Computed values

Within r2SCAN meta-GGA, Mo(W) Σ3 (111)/[1-10] symmetric tilt grain boundary, bcc Mo host with W at the boundary (one solute per 0.69 nm² of boundary area) (remark: this method missed its lab check) is found to have a solute segregation energy to the lowest-energy site from a substitutional site in bulk Mo (negative if bound) of 0.00 eV.